Simulation summary

With DFT (PBEsol), we obtain for triiron boride (space group #62) ((010) in-plane biaxial strain of +1%) a DOS near E$_F$ (about ±0.4 eV) of 1.000 states/eV per atom, a spin polarization ratio near the Fermi energy of 6.25 %, a largest atomic spin magnetic moment of 2.106 μ_B, a total energy per atom referenced to zero strain of 2.215 meV/atom and a mean in-plane normal stress in the tension-positive convention of 3.254 GPa.

With PET-MAD-S 1.6 (machine-learned potential), we obtain for CdPb$_2$S$_2$Se (space group #12) an arithmetic mean of the Voigt and Reuss shear moduli of 22.69 GPa, an E$_{VRH}$ of 60.11 GPa, a highest Gamma-point phonon wavenumber of the calculated cell of 230.5 1/cm, an energy relative to the Imm2 ordering of -1.229 meV/atom, a VRH Poisson's ratio of 0.325 and a v$_L$ (polycrystal) of 3.466 km/s.

With HSEsol, we obtain for ordered In$_{0.25}$Ga$_{0.75}$P (space group #156) ((10$\bar{1}$0) in-plane biaxial strain of -1%) a calculated bandgap energy of 1.56 eV.

With r2SCANh+SOC, we obtain for RbIBr2 (space group R-3m) (+1.2% uniaxial strain along [0001]) a calculated bandgap energy of 2.69 eV.

Calculations on Cu$_2$Ge$_4$La$_3$ (space group #12) ([100] axis strained uniaxially by +1.2%) with r2SCAN meta-GGA yield a calculated bandgap energy of 0.00 eV.

With PET-OMat-S (machine-learned potential), we obtain for CoCuO$_6$Y$_2$ (space group #148) a cell volume per atom of 10.8 A^3/atom.

Calculations on Ge$_4$HfNi$_4$Zr$_2$ (space group #71) with r2SCAN+rVV10 yield a cell volume per atom of 14.8 A^3/atom.

Calculations on Ag$_2$Cs$_2$HfS$_4$ (space group #21) (in the Cs$_2$Na$_2$HfS$_4$ lattice) with DFT (PBEsol) (remark: doubtful) yield a direction-averaged hole mass m$_h$ (harmonic mean) of 1.140 m₀.